{"compound": "CoSi", "space_group": "P6₃/mmc, no. 194", "method": "rSCAN", "density of states within about 0.2 eV of the Fermi energy [states/eV per atom]": 0.468, "⟨vF⟩ [10⁵ m/s]": 5.771}
{"compound": "BrFe₂P", "space_group": "R3̄m, no. 166", "system": "external pressure of 3 GPa", "method": "GGA-PBEsol", "⟨vF⟩ [10⁵ m/s]": 1.581, "largest local spin magnetic moment μ_spin [μ_B]": 0.992}
{"compound": "Bi₂Fe₆Nd₃Sb₃", "space_group": "Pmmn, no. 59", "method": "GGA-PBE", "cell volume per atom [A^3/atom]": 21}
{"compound": "Mg₂S₃SeZn₂", "space_group": "P3m1, no. 156", "method": "HSE06+D3(BJ)", "theoretical band gap [eV]": 3.2}
{"compound": "Cu5FeSe6", "space_group": "P3m1", "system": "+1.5% biaxial strain in the (0001) plane", "method": "PET-OMat-S (machine-learned potential)", "cell volume per atom [A^3/atom]": 20}
{"compound": "Ba₃HfO₉Ti₂", "space_group": "P4/mmm, no. 123", "method": "PBE+U", "electron effective mass m* [m0]": 0.73}
{"compound": "cubic O₃SrZr", "method": "GGA-PBE", "remark": "doubtful", "orientationally averaged effective hole mass (harmonic average) [m0]": 1.294}
{"compound": "InS", "space_group": "Fm3̄m, no. 225", "method": "GGA-PBEsol", "density of states within about 0.4 eV of the Fermi energy [states/eV per atom]": 0.439}
{"compound": "SSeW", "space_group": "P6̄m2, no. 187", "method": "GFN1-xTB (tight binding)", "electron effective mass m* [m0]": 0.82}
{"compound": "CO₆SiSr₂", "space_group": "R32, no. 155", "system": "ε_biax = +1% in the (0001) plane", "method": "PET-OMat-S (machine-learned potential)", "wavenumber of the lowest-lying optical phonon at the Brillouin zone centre (negative if imaginary) [cm⁻¹]": 78.72}
{"compound": "Co₂O₆SbSc", "space_group": "R3, no. 146", "method": "r²SCAN", "largest local spin magnetic moment μ_spin [μ_B]": 2.650}
{"compound": "AlAsIn₂Sb₂", "space_group": "Imm2, no. 44", "system": "(001) biaxial strain, ε∥ = -4.5%, ε⊥ = 0", "method": "GGA-PBE", "remark": "doubtful: the gap is so narrow that the bands may be crossed or inverted", "theoretical Eg (direct) [eV]": 0.128}